DFT results

compound & functional & remark & calculated electronic band gap of the insulating layer [eV] \\
\hline
amorphous Si$_{0.4}$Hf$_{0.6}$O$_2$/monolayer WSe$_2$ insulator-semiconductor interface & dielectric-dependent PBE0 & a learned potential made the glass; this method failed its lab check & 7.370 \\
amorphous La$_{0.8}$Y$_{0.2}$O$_{1.29}$N$_{0.14}$/GaN insulator-semiconductor interface & dielectric-dependent PBE0 & a learned potential made the glass & 3.833 \\
amorphous Tb$_2$O$_3$/4H-SiC insulator-semiconductor interface & dielectric-dependent PBE0 & a learned potential made the glass; 4f levels left out & 5.160 \\
amorphous Nb$_{0.6}$P$_{0.4}$O$_{2.5}$/GaN insulator-semiconductor interface & dielectric-dependent PBE0 & a learned potential made the glass & 5.762 \\
amorphous Ga$_{0.8}$Nd$_{0.2}$O$_{1.5}$/monolayer WSe$_2$ insulator-semiconductor interface & dielectric-dependent PBE0 & a learned potential made the glass; this method failed its lab check; 4f levels left out & 5.021 \\
amorphous Si$_{0.8}$Al$_{0.2}$O$_{1.9}$/monolayer WS$_2$ insulator-semiconductor interface & dielectric-dependent PBE0 & a learned potential made the glass; this method failed its lab check & 8.977 \\
amorphous AlPO$_4$/SiGe$_3$ insulator-semiconductor interface & dielectric-dependent PBE0 & a learned potential made the glass; this method failed its lab check & 9.065 \\
amorphous Si$_2$Ta$_2$O$_9$/SiGe$_3$ insulator-semiconductor interface & dielectric-dependent PBE0 & a learned potential made the glass; this method failed its lab check & 6.757 \\